Crystal & Symmetry & System & Method & Remark & Result \\
\hline
monoclinic HfO2 & P21/c & Sc on Hf's site next to Sc on Hf's site, charge -1, spin 1/2, about C1 symmetry, nucleus: O with 2 Hf at 2.01 to 2.03 Å and 1 Sc at 2.15 Å, 2.77 Å from the atom with the most spin & HSE06 hybrid DFT & this charge is never the stable one & ¹⁷O isotropic hyperfine coupling constant -2.63 MHz; A_dip(¹⁷O) (A∥ = A_iso + 2A_dip) -3.70 MHz; ¹⁷O C_Q 0.71 MHz; EFG asymmetry (V_xx − V_yy)/V_zz 0.66; site spin magnetisation (Voronoi-cell integration) 0.019 electrons; PAW-sphere p spin population of the atom 0.018 electrons \\
oxygen interstitial defect in amorphous In-Ga-Zn oxide of metal composition In:Ga:Zn = 2:3:1 & - & site hosting a peroxide anion at net defect charge 0, cation–O distances 1.97 Å (Ga), 2.33 and 2.57 Å (both In) for one atom, 2.28 and 2.43 Å (both In) for the other & HISS & a learned potential made the glass; not checked against measurements, and a related check on crystals missed; a single hole may be bound too weakly; one site in one model & effective correlation energy U_eff -0.25 eV \\
bare (110)-oriented Mo & - & band of the C-H stretch of CH bonded to two C and Mo (the lower in wavenumber of 2 such; one mode per cell) at the reacting site after the step aniline → NHPh* + H* (aniline dissociates at a bond to H), cell area 1.1 nm² & rev-vdW-DF2 & such values missed their lab check in r2SCAN+rVV10; the product may have lower forms & harmonic frequency ω 2951 cm⁻¹ \\
Sb2Te3 & - & Sb recoil, tetradymite, CN = 6 (Te), 140-atom cell, T = 0 K, r2SCAN+rVV10 cell parameters, knock-on direction ≈3° off [10-10] and 42° off the line to a bonded neighbour, straight path missing the Te atom 2.4 Å ahead by 2.1 Å, E_PKA = 9.95 eV, single trajectory & r2SCAN molecular dynamics & - & potential energy relative to the perfect crystal at 860.38 fs 4.69 eV \\
In-Ga-O in the amorphous phase (In:Ga at. ratio 1:5) & - & O atom (bonded to 4 Ga; 3.01 Å from the defect) at interstitial H (charge +1; as a hydroxyl; nearest metals Ga at 2.4 Å, Ga at 2.5 Å, Ga at 2.9 Å, In at 3.0 Å and Ga at 3.1 Å) & HSE06 on r2SCAN geometries & such values missed their lab check; a learned potential made the glass; includes a lasting rearrangement of the glass; the sign means little, as η is near 1 & ¹⁷O quadrupolar coupling constant C_Q -2.98 MHz \\
a 6-atom Au cluster on bare InP(110) & - & lowest form found, unreacted with the surface & rev-vdW-DF2 & the same calculation in r2SCAN+rVV10 missed its lab check; rests on an intact structure that is metastable against reacting with the surface; the flat form isn't level & E_b = [n E_adatom/slab − E_cluster/slab − (n − 1) E_slab]/n 0.55 eV; ΔE per atom relative to bulk metal 0.46 eV; per-atom atomization energy of the supported cluster, to free atoms and the bare surface 2.91 eV; dissociation energy into adsorbed 4-atom and 2-atom clusters 0.26 eV; dissociation energy into adsorbed 3-atom and 3-atom clusters 0.36 eV \\
amorphous In-Ga-Zn-O (In:Ga:Zn = 2:1:2) & - & 28 In atoms, quenched, defect-free, sample ID 6 & r2SCAN meta-GGA & such values missed their lab check, which had only other elements; a learned potential made the glass & all-site mean magnitude of C_Q (e²qQ/h) for ¹¹⁵In 189 MHz; ¹¹⁵In QCC C_Q (mean magnitude over the 4 atoms with an oxygen coordination number of 4) 237 MHz; ¹¹⁵In QCC C_Q (mean magnitude over the 13 atoms with an oxygen coordination number of 5) 200 MHz; ¹¹⁵In QCC C_Q (mean magnitude over the 11 atoms with an oxygen coordination number of 6) 160 MHz \\
rhombohedral YOF & - & As substituting for O (As_O), using elemental reference phases for the atomic chemical potentials & r2SCAN with HSE06 band edges & not checked against measurements & formation energy for E_F in the middle of the band gap 9.54 eV; most stable charge state with the Fermi level at midgap 0.00 e \\
gaseous HfCl3(SMe) & - & name: trichloro(methanethiolato)hafnium & binary-encounter-Bethe (BEB) theory on G0W0 levels//ωB97X-D3(BJ) & not checked against measurements & total electron-impact ionization cross section at 70 eV 20.9 Å²; total electron-impact ionization cross section at 100 eV 20.0 Å²; total electron-impact ionization cross section at 200 eV 15.4 Å²; total electron-impact ionization cross section at 500 eV 8.78 Å²; total electron-impact ionization cross section at 1000 eV 5.26 Å² \\
2H-MoSe2 & P63/mmc & Co on Mo's site, with the pure elements as reservoirs & rev-vdW-DF2 with HSE06 band edges & not checked against measurements & formation energy for E_F in the middle of the band gap 3.19 eV; most stable charge state with the Fermi level at midgap 0.00 e \\
Al3Cu2 & P-3m1 & unsupported (11-20) film with a thickness of 1.23 nm, made, 6-layer slab at 300 K, current in the [1-100] direction & r2SCAN meta-GGA & not checked against measurements & ballistic conductance per unit width 7.30 G₀/nm; Sharvin conductance per unit cross section G_Sh/A 0.460 ×10¹⁵ S/m²; ballistic conductance per area normalized to the bulk value 0.825; conductivity relative to bulk at the same constant relaxation time 0.598 \\
nitrogen-containing SiO2 on the ±(0001) surfaces of 4H-SiC & - & Si atom (bonded to 2 O at 1.57 to 1.61 Å, 1 H at 1.67 Å and 1 N at 1.68 Å; bonded to the added H; 1.5 Å into the amorphous SiO2 from the interface at the Si face (0001) of 4H-SiC) at an O vacancy with added H (charge +1; 0.8 Å into the amorphous SiO2 from the interface at the Si face (0001) of 4H-SiC) in a stack & HSE06 ΔSCF & atoms' shifts narrowly missed their lab check; one small model of the interface; a lower structure may be missing; the frozen core made Si's shifts 12% too large in test molecules & ΔE_B(Si 2p) relative to the same atom in the defect-free system 0.95 eV \\
elementary step Si3H8* → SiH3SiH2SiH2* + H* on NbSi2(10-12) (Si termination) with CH3 pre-adsorbed at 7.8 per nm² & - & surface cell area 1.53 nm² & RPBE//rev-vdW-DF2 & the surface itself rearranges; may include a further rebuilding of the surface; getting through the layer probably has a higher barrier & TS energy vs. gas-phase reactant 0.96 eV \\
the reaction CH3OH* → CH2OH* + H* on Ru(0001) precovered with 1.3 (Cp) per nm² & - & 1.59 nm² cell & r2SCAN+rVV10//rev-vdW-DF2 & not checked against measurements & reaction energy with each species adsorbed separately -0.35 eV \\
adsorbed Al(C2H5)3 on iPr-amd-precovered (0.6 nm⁻²) Al/Ni-terminated NiAl(110) & - & 1.64 nm² cell, iPr-amd: N,N'-diisopropylacetamidinate & rev-vdW-DF2 & - & total net Bader charge summed over the adsorbate atoms -0.26 e; work-function difference between the surface with and without the adsorbate 0.03 eV; highest unscaled harmonic adsorbate frequency ω_max 2982 cm⁻¹ \\
Mn on the Al site at the CSL interface between Al-terminated θ-CuAl2(001) and O-terminated α-quartz SiO2(0001) & - & A = 1.08 nm² per solute, coincidence lattice of 3:5 surface meshes, azimuthal rotation 15°, SiO2 strained by 3.5% and -0.4% & RPBE & the same calculation in r2SCAN missed its lab check; an idealized interface, with no sites tried inside the SiO2; the partner has distorted; the conductor would break within itself first; the fracture surfaces are metastable; the bare oxygen-rich face may have a lower form & ΔW_sep per solute atom (Rice-Wang), solute on the CuAl2 fracture surface, negative for embrittlement -0.03 eV \\
C-type La2O3 & - & interstitial Au (Au_i) & DD-RSH-CAM & a lower state may be missing; spin-orbit coupling matters here, and is left out; the carriers may be the host's own; less sure for a partly filled d or f shell; r2SCAN misplaces the host's 4f levels; the host's gap may be too wide; the guest may have taken a host atom's site; this method missed its lab check & ε(+1/−1) − E_v 4.06 eV; E_c − ε(+1/−1) 2.16 eV \\
gaseous TeCl & - & name: tellurium monochloride & binary-encounter-Bethe (BEB) theory on G0W0 levels//ωB97X-D3(BJ) & not checked against measurements & total electron-impact ionization cross section at 10 eV 0.393 Å²; total electron-impact ionization cross section at 12 eV 1.15 Å²; total electron-impact ionization cross section at 15 eV 2.69 Å²; total electron-impact ionization cross section at 20 eV 4.92 Å²; total electron-impact ionization cross section at 30 eV 7.54 Å²; total electron-impact ionization cross section at 50 eV 9.03 Å² \\
α-cristobalite SiO2(101) with 4.9 single silanols per nm² & - & band of the O-H stretch of weakly hydrogen-bonded OH bonded to Si (the lower in wavenumber of 2 such; one mode per cell) at the reacting site after the step O-MoOCl3* + H2O → O-MoOCl2(OH)* + HCl (earlier: MoOCl4 binds at O-H and loses Cl as HCl), 1.6 nm² cell & rev-vdW-DF2 & not checked against measurements; the product may have lower forms & infrared intensity per cell for polarization perpendicular to the surface 140 km/mol \\
rutile SnO2 & P42/mnm & In on Sn's site next to In on Sn's site, charge +1, spin 3/2, about C1 symmetry, nucleus: O with 2 Sn at 2.16 to 2.17 Å and 1 In at 2.29 Å, 2.93 Å from the atom with the most spin & PBEsol on HSE06 geometries & a lower, rearranged state exists; a state with opposed spins is lower; the ground state is unsure; not a gapped ground state in this method & ¹⁷O isotropic hyperfine coupling constant -6.04 MHz; A_dip(¹⁷O) (A∥ = A_iso + 2A_dip) -22.7 MHz; ¹⁷O C_Q -3.59 MHz; site spin magnetisation (Voronoi-cell integration) 0.493 electrons \\
the reaction HfBr4(g) + 3 SiH3N(CH3)2(g) → HfSi(s) + 3 HN(CH3)2(g) + 2 SiBr2(g) + 3 H2(g) & - & - & RPBE//rev-vdW-DF2 & this method missed its lab check, putting depositions too far uphill & electronic reaction energy ΔE_r 3.86 eV; thermodynamic driving force as ΔG of reaction at 200 °C, each gas at 1 bar 1.47 eV; thermodynamic driving force as ΔG of reaction at 300 °C, each gas at 1 bar 0.97 eV; thermodynamic driving force as ΔG of reaction at 400 °C, each gas at 1 bar 0.48 eV \\
held-flat layered hexagonal AlN with 6.25% O substituting on the anion sublattice and 2.08% charge-compensating vacancies on the cation sublattice & - & clamped to the wurtzite phase's (0001) plane at -1% biaxial strain, Al47N45O3 cell & HSE06 on r2SCAN+rVV10 geometries & not checked against measurements & top of the valence band relative to that in the wurtzite film after aligning at the anion sites 0.54 eV; conduction band minimum relative to that of the wurtzite film, aligned at the anions 0.82 eV \\
aqueous cleavage of the Si-O bond of Si(OH)3-OAs(OH)2 (a cluster model of arsenic-doped oxide) by water (helped by NH3) & - & extra explicit waters: 3, etchant: 1 M, mechanism: associative & r2SCAN-D4/SMD//B3LYP-D4 & this method missed its lab check & Gibbs free energy of the reactant complex relative to the separated reactants at 25 °C -3.5 kJ mol⁻¹; Gibbs free energy difference ΔG at 25 °C of transition state 1 (Si-O formation accompanied by H transfer) with respect to the sum of the isolated reactants 42.2 kJ mol⁻¹; G_rel of the intermediate (adduct, 25 °C, separated reactants as reference) 30.9 kJ mol⁻¹; ΔG‡(TS2) with respect to the separated reactants for Si–O bond scission at 25 °C 42.1 kJ mol⁻¹; G_rel of the product complex (25 °C, reference: infinitely separated reactants) -1.6 kJ mol⁻¹ \\
bixbyite Y2O3(111) − 1.5 O/nm² + 1.5 S/nm² (exchange on the bare surface) & - & 1.94 nm² surface cell & r2SCAN+rVV10 & - & change in vacuum level on surface modification, aligned to the potential in the slab interior 0.99 eV \\
WF6 on AlN(10-10) with every top Al capped by one OH and every top N capped by one H & - & coverage 1.08 per nm², reacted: WOF6 (with O from the surface, on Al) & RPBE-D3//r2SCAN+rVV10 & not checked against measurements; the surface is metastable, as it has a lower form; other products may be lower & reaction energy for chemisorption from the gas, with reaction at the surface (negative = exothermic) -0.87 eV \\
bare Pd(111) & - & adsorbed product of the step WCl5 → WCl4* + Cl*, coverage 0.95 per nm² & r2SCAN on r2SCAN+rVV10 geometries & the product may have lower forms & work function after adsorption 5.46 eV \\
cubic BN & - & B self-interstitial (B_i), M_tot = 0 μ_B at q = +1, M_tot = 1 μ_B at q = 0, metastable state at q = +1 & r2SCAN + one-dimensional multiphonon theory with HSE06 coupling & the carrier changes its orbital on the way; one vibration describes it poorly; from an extrapolated curve; other routes probably dominate; near or past the s-wave limit, so it only shows fast capture; such values missed their lab check badly, and real capture can be far faster & direct non-radiative multiphonon capture cross-section for electrons at 300 K, defect initially in charge state +1 4.4e-13 cm² \\
the reaction Si3H8* → SiH3SiHSiH3* + H* on Si-terminated tetragonal MoSi2(112) precovered with 6.5 Br per nm² & - & 1.24 nm² cell & harmonic transition-state theory on optB88-vdW//rev-vdW-DF2 & the same calculation in rev-vdW-DF2 missed its lab check on clean surfaces' barriers; the surface itself rearranges; the layer has a lower arrangement that the search missed; the layer rearranges into a higher form than its reference, and a lower one may exist & log10 of the forward rate constant in s⁻¹ at 200 °C -1.8; log10 of the forward rate constant in s⁻¹ at 300 °C 0.5; log10 of the forward rate constant in s⁻¹ at 400 °C 2.2 \\
Ga-Zn-O in the amorphous phase (Ga:Zn at. ratio 1:5) & - & Zn atom (neighbours O at 1.94, 1.94 and 2.05 Å; H at 1.62 Å; nearest metal Zn at 2.93 Å; 1.62 Å from the defect) at an O vacancy holding one H (charge -1; as H on metal; the missing O was bonded to 5 Zn; nearest metals Zn at 2.0 Å, Zn at 2.0 Å, Zn at 2.2 Å, Zn at 2.4 Å and Zn at 2.5 Å) & r2SCAN meta-GGA & not checked against measurements; a learned potential made the glass; it may ionize in a larger cell; metals trap two of the electrons, and in HSE06 such forms are almost never as stable as charge +1; without the cell's charged background, about 0.2 eV higher per unit of positive charge; with the core hole its sign may differ & initial-state Zn 1s core-level binding energy shift relative to the Zn average in the defect-free film 0.29 eV; Zn 1s binding energy shift in the initial-state approximation, relative to the same atom without the defect 0.11 eV \\
one adsorbed In atom on an Ta(100) substrate & - & - & r2SCAN+rVV10 & - & distance to the closest Ta atom at the energetically most favorable site 2.91 Å; adatom z coordinate at its ground-state site, with the clean surface's topmost atom at z = 0 1.72 Å; atoms-in-molecules (AIM) charge at the lowest-energy site -0.56 e; magnitude of the adatom's Hirshfeld magnetic moment (spin only) at the lowest-energy site 0.00 μB \\
adsorbate-free β-Ga2O3(010) surface & - & band of the rock of CH3 bonded to Si (the highest in wavenumber of 3 such; 3 modes per cell) at the reacting site after the step SiMe3(NMe2) → SiMe3* + NMe2*, cell area 1.4 nm² & rev-vdW-DF2 & such values missed their lab check in r2SCAN+rVV10; the product may have lower forms & intensity-weighted harmonic frequency ΣI_iω_i/ΣI_i 830 cm⁻¹ \\
Ti(CH3)Cp adsorbed on Si/Ti-terminated Ti5Si3(0001) & - & - & rev-vdW-DF2 & the program warned about an electronic state & d(Ti_ads–Si_surf), shortest 2.46 Å; shortest bond from adsorbate Ti to surface Ti 2.70 Å; d(C_ads–Ti_surf), shortest 2.23 Å; longest Ti-C bond length in the adsorbate 2.46 Å; length of the longest C-C bond within the adsorbed species 1.54 Å \\